First-principles data

Sr3YZn4 (P4/mmm), (110) surface, 10.6 Å film by vdW-DF-C09 => E_vac − EF 1.61 eV
Ag-Cu-In compound Ag3CuIn3 (P6_3/mmc), (10-11) surface plane, d_slab = 7.6 Å by rev-vdW-DF2 => E_vac − EF 4.23 eV
Mn-Zn-Ga compound Mn2ZnGa (Fm-3m), (110) surface plane, d_slab = 8.3 Å by DFT-PBEsol (remark: doubtful: this method may have relaxed the cell to another structure than the given one) => E_vac − EF 4.79 eV
IrRh2CoAl4 (R-3m), (11-20) surface, 6.2 Å film by DFT-r2SCAN => E_vac − EF 4.94 eV
η-AuSn4 (Ccce), (010) surface, 11.8 Å film by vdW-DF-C09 => E_vac − EF 3.96 eV
La-Pd-Sn compound La2Pd2Sn (P4/mbm), (100) surface plane, d_slab = 15.6 Å by DFT-PBEsol => E_vac − EF 2.76 eV
Sr-Ag-In compound Sr2Ag2In, (101)-oriented film, approximately 9 Å thick, indexed in the ordered unit cell, with Na on the outermost Sr sites by HISS => E_vac − EF 2.86 eV
NbWS2Te2, sheet by DFT-r2SCAN (remark: doubtful) => E_vac − EF 5.07 eV
Ni8SnAs2 (P-1), (100) surface, 12.3 Å film by DFT-PBEsol => E_vac − EF 4.79 eV
PoTi (P6_3/mmc), (10-10) surface plane, d_slab = 12.9 Å by DFT-PBEsol => E_vac − EF 3.94 eV
Bi2PoSe2 (R3m), sheet, 3 layers by rVV10 (remark: doubtful) => E_vac − EF 6.11 eV
Pd-Al compound Pd6Al5 (Immm), (001) surface plane, d_slab = 12.9 Å by HISS => E_vac − EF 4.89 eV
Ca-La-Ir compound CaLa2Ir (R-3m), (11-20) surface plane, d_slab = 4.1 Å by BEEF-vdW => E_vac − EF 2.94 eV
titanium vanadium nitride Ti4VN4 (I4/m), (001) surface plane, d_slab = 4.2 Å by DFT-r2SCAN => E_vac − EF 2.89 eV
Mn-Fe-Co compound Mn2FeCo, (11-20)-oriented film, around 7 angstroms thick, outermost manganese swapped out for titanium by DFT-r2SCAN (remark: doubtful) => E_vac − EF 3.56 eV
hafnium palladium silicide HfPdSi (P-62m), (10-10) surface plane, d_slab = 18.9 Å by HISS => E_vac − EF 4.24 eV